DFT results

crystal	symmetry	system	experiment	method	result
Hf2N2Se	P-3m1	-	-	HSE12	onset of the high-absorption region (α ≥ 10/μm) 3.882 eV; reflectivity at 589 nm 23.74 %; refractive index at 589 nm 2.901; optical constant k at λ = 589 nm 0.000; refractive index at 193 nm 2.717; optical constant k at λ = 193 nm 2.199
K2CuAgHf2Te6	Amm2	-	-	DFT-HSE06	onset of the high-absorption region (α ≥ 10/μm) 1.798 eV; reflectivity at 589 nm 36.04 %; refractive index at 589 nm 3.748; optical constant k at λ = 589 nm 0.946; refractive index at 193 nm 1.958; optical constant k at λ = 193 nm 1.784
2H delafossite AgAlO2	-	-1.2% biaxial strain in the (11-20) plane	-	MS0	onset of the high-absorption region (α ≥ 10/μm) 2.926 eV; reflectivity at 589 nm 19.96 %; refractive index at 589 nm 2.615; optical constant k at λ = 589 nm 0.000; refractive index at 193 nm 0.825; optical constant k at λ = 193 nm 1.198
MgAl2SnO6	P-3m1	at 6 GPa	-	r²SCANh	onset of the high-absorption region (α ≥ 10/μm) 6.368 eV; reflectivity at 589 nm 8.025 %; refractive index at 589 nm 1.788; optical constant k at λ = 589 nm 0.050; refractive index at 193 nm 1.955; optical constant k at λ = 193 nm 0.160
AuInS2	Pna21	-	-	DFT-PBEsol	onset of the high-absorption region (α ≥ 10/μm) 2.126 eV; reflectivity at 589 nm 35.40 %; refractive index at 589 nm 3.890; refractive index at 193 nm 1.836; optical constant k at λ = 193 nm 1.974
SrPbZn2O2S2	P3m1	+2.4% uniaxial strain along [11-20]	-	DFT-HSE06	onset of the high-absorption region (α ≥ 10/μm) 4.007 eV; reflectivity at 589 nm 17.07 %; refractive index at 589 nm 2.408; optical constant k at λ = 589 nm 0.000; refractive index at 193 nm 2.314; optical constant k at λ = 193 nm 1.507
Ba2SnO4	Fddd	-	-	DFT-HSE06	onset of the high-absorption region (α ≥ 10/μm) 5.152 eV; reflectivity at 589 nm 8.666 %; refractive index at 589 nm 1.834; optical constant k at λ = 589 nm 0.000; refractive index at 193 nm 1.931; optical constant k at λ = 193 nm 0.645
SiC2N4	Pn-3m	+2.4% biaxial strain in the (111) plane	-	r²SCAN+rVV10	onset of the high-absorption region (α ≥ 10/μm) 4.889 eV; reflectivity at 589 nm 7.062 %; refractive index at 589 nm 1.724; optical constant k at λ = 589 nm 0.000; refractive index at 193 nm 1.723; optical constant k at λ = 193 nm 1.229
Sr2LuInTe4	P2/m	-	-	HSE12s	onset of the high-absorption region (α ≥ 10/μm) 2.267 eV; reflectivity at 589 nm 30.02 %; refractive index at 589 nm 3.383; optical constant k at λ = 589 nm 0.357; refractive index at 193 nm 1.219; optical constant k at λ = 193 nm 2.241
MnTiCl6	R-3	-	-	PBE0	onset of the high-absorption region (α ≥ 10/μm) 3.565 eV; reflectivity at 589 nm 13.59 %; refractive index at 589 nm 2.167; optical constant k at λ = 589 nm 0.000; refractive index at 193 nm 1.791; optical constant k at λ = 193 nm 0.729
ZrSeTe	I212121	-	-	DFT-r2SCAN	onset of the high-absorption region (α ≥ 10/μm) 1.935 eV; reflectivity at 589 nm 30.07 %; refractive index at 589 nm 3.348; optical constant k at λ = 589 nm 0.497; refractive index at 193 nm 1.533; optical constant k at λ = 193 nm 1.149
Ca3As2	P63/mmc	-	-	GW (G0W0@r²SCAN)	onset of the high-absorption region (α ≥ 10/μm) 3.286 eV; reflectivity at 589 nm 18.93 %; refractive index at 589 nm 2.541; optical constant k at λ = 589 nm 0.000; refractive index at 193 nm 1.702; optical constant k at λ = 193 nm 1.862
B3 ZnO	-	+1.12% shear strain between [110] and [001]	unstrained ZnO (hexagonal, P63mc): refractive index 2.02 (anisotropic)	DFT-PBEsol	onset of the high-absorption region (α ≥ 10/μm) 2.230 eV; reflectivity at 589 nm 14.43 %; refractive index at 589 nm 2.106; optical constant k at λ = 589 nm 0.445; refractive index at 193 nm 2.052; optical constant k at λ = 193 nm 0.611
Ba2SnO2Te2	P21/m	-	-	DFT-HSE06	onset of the high-absorption region (α ≥ 10/μm) 3.217 eV; reflectivity at 589 nm 16.33 %; refractive index at 589 nm 2.357; optical constant k at λ = 589 nm 0.001; refractive index at 193 nm 1.732; optical constant k at λ = 193 nm 1.682
BaCaMg4As4	Cmmm	-	-	SCAN	onset of the high-absorption region (α ≥ 10/μm) 2.203 eV; reflectivity at 589 nm 36.67 %; refractive index at 589 nm 4.046; optical constant k at λ = 589 nm 0.305; refractive index at 193 nm 1.205; optical constant k at λ = 193 nm 2.204
Al5Ga3N8	C222	-	-	mBJ	onset of the high-absorption region (α ≥ 10/μm) 5.846 eV; reflectivity at 589 nm 14.91 %; refractive index at 589 nm 2.258; optical constant k at λ = 589 nm 0.000; refractive index at 193 nm 2.953; optical constant k at λ = 193 nm 0.219
In2SnF6	C2/m	-	-	RS-DDH	onset of the high-absorption region (α ≥ 10/μm) 3.937 eV; reflectivity at 589 nm 9.369 %; refractive index at 589 nm 1.882; optical constant k at λ = 589 nm 0.000; refractive index at 193 nm 1.302; optical constant k at λ = 193 nm 0.584
SrNiH6	R-3m	-	-	r²SCAN+rVV10	onset of the high-absorption region (α ≥ 10/μm) 2.998 eV; reflectivity at 589 nm 17.93 %; refractive index at 589 nm 2.469; optical constant k at λ = 589 nm 0.000; refractive index at 193 nm 1.514; optical constant k at λ = 193 nm 0.798
Ga2PN	Amm2	-	-	r²SCAN+rVV10	onset of the high-absorption region (α ≥ 10/μm) 2.154 eV; reflectivity at 589 nm 28.78 %; refractive index at 589 nm 3.247; optical constant k at λ = 589 nm 0.447; refractive index at 193 nm 1.857; optical constant k at λ = 193 nm 2.157
6H-SiC	-	-	refractive index 2.7 (6H)	DFT-PBEsol	onset of the high-absorption region (α ≥ 10/μm) 4.461 eV; reflectivity at 589 nm 22.95 %; refractive index at 589 nm 2.839; optical constant k at λ = 589 nm 0.000; refractive index at 193 nm 3.845; optical constant k at λ = 193 nm 1.971
Al4CO4	Cmc21	-	Al4CO4 (orthorhombic): refractive index 1.985 (at 589 nm, least principal value)	DFT-PBEsol	onset of the high-absorption region (α ≥ 10/μm) 5.062 eV; reflectivity at 589 nm 9.927 %; refractive index at 589 nm 1.920; optical constant k at λ = 589 nm 0.000; refractive index at 193 nm 2.364; optical constant k at λ = 193 nm 0.798
BaHfS3	R-3	-	-	TASK	onset of the high-absorption region (α ≥ 10/μm) 3.817 eV; reflectivity at 589 nm 16.20 %; refractive index at 589 nm 2.347; optical constant k at λ = 589 nm 0.000; refractive index at 193 nm 2.442; optical constant k at λ = 193 nm 0.979
Ba3GeSe4	P4/mmm	-	-	DFT-HSE06	onset of the high-absorption region (α ≥ 10/μm) 2.012 eV; reflectivity at 589 nm 33.70 %; refractive index at 589 nm 3.476; optical constant k at λ = 589 nm 0.968; refractive index at 193 nm 2.084; optical constant k at λ = 193 nm 1.228
B4P2AsSb	P3m1	-	-	HLE17	onset of the high-absorption region (α ≥ 10/μm) 3.511 eV; reflectivity at 589 nm 27.13 %; refractive index at 589 nm 3.174; optical constant k at λ = 589 nm 0.016; refractive index at 193 nm 2.670; optical constant k at λ = 193 nm 3.578
InSbSeTe2	R3m	-	-	HSE06+D3(BJ)	onset of the high-absorption region (α ≥ 10/μm) 1.485 eV; reflectivity at 589 nm 47.28 %; refractive index at 589 nm 3.986; optical constant k at λ = 589 nm 2.320; refractive index at 193 nm 1.130; optical constant k at λ = 193 nm 1.611
Sc2In2P3F3	C2	-	-	GW (G0W0@r²SCAN)	onset of the high-absorption region (α ≥ 10/μm) 2.365 eV; reflectivity at 589 nm 28.05 %; refractive index at 589 nm 3.235; optical constant k at λ = 589 nm 0.219; refractive index at 193 nm 1.492; optical constant k at λ = 193 nm 1.661
MnSn3O8	R-3m	on the lattice of MnPt3O8	-	rev-vdW-DF2	onset of the high-absorption region (α ≥ 10/μm) 2.446 eV; reflectivity at 589 nm 22.31 %; refractive index at 589 nm 2.768; optical constant k at λ = 589 nm 0.235; refractive index at 193 nm 1.636; optical constant k at λ = 193 nm 0.909
CaGeP2O8	C2/c	-	-	DFT-r2SCAN	onset of the high-absorption region (α ≥ 10/μm) 6.223 eV; reflectivity at 589 nm 6.994 %; refractive index at 589 nm 1.719; optical constant k at λ = 589 nm 0.000; refractive index at 193 nm 2.028; optical constant k at λ = 193 nm 0.240
Zn3Al2S5Se	R3	+2% biaxial strain in the (0001) plane	-	DFT-PBEsol	onset of the high-absorption region (α ≥ 10/μm) 3.401 eV; reflectivity at 589 nm 21.34 %; refractive index at 589 nm 2.717; optical constant k at λ = 589 nm 0.003; refractive index at 193 nm 2.441; optical constant k at λ = 193 nm 1.993
ordered AlAs0.75Sb0.25	I-42m	-	-	DD-PBE0	onset of the high-absorption region (α ≥ 10/μm) 2.951 eV; reflectivity at 589 nm 28.82 %; refractive index at 589 nm 3.318; optical constant k at λ = 589 nm 0.041; refractive index at 193 nm 1.304; optical constant k at λ = 193 nm 2.708
C40 WSi2	-	+2% uniaxial strain along [0001], other dimensions held	unstrained WSi2 (C11b, I4/mmm): refractive index 3.793 (single crystal, at 400 nm, in the basal plane, reflectivity and ellipsometry)	SCAN	onset of the high-absorption region (α ≥ 10/μm) 1.416 eV; reflectivity at 589 nm 55.89 %; refractive index at 589 nm 6.152; optical constant k at λ = 589 nm 2.155; refractive index at 193 nm 2.526; optical constant k at λ = 193 nm 3.643
Ba3PbO4	Amm2	-	-	DFT-PBEsol	onset of the high-absorption region (α ≥ 10/μm) 2.790 eV; reflectivity at 589 nm 20.38 %; refractive index at 589 nm 2.646; optical constant k at λ = 589 nm 0.000; refractive index at 193 nm 1.901; optical constant k at λ = 193 nm 0.778